According to B2GP-PLYP-D3(BJ)//ωB97X-D3(BJ), the gas-phase ion-pair formation e⁻ + Cr(CO)4(CNMe) → Cr(CO)4⁺ + CNMe⁻ (as loosely held pieces) + e⁻ (CNMe: methyl isocyanide) (remark: not checked against measurements; a ground state's spin is unsure) has a thermodynamic threshold energy at 0 K of 10.18 eV.
According to hybrid DFT (HSE06), nickel replacing zinc (Ni_Zn) in ordered Mg0.25Zn0.75Se (P-43m) (an ordered alloy) has a Ni–Se nearest-neighbour bond length for charge 0 of 2.43 angstrom, a Ni off-site displacement, q = 0 of 0.13 angstrom, a Ni–Se nearest-neighbour bond length for charge -1 of 2.43 angstrom and a Ni off-site displacement, q = -1 of 0.00 angstrom.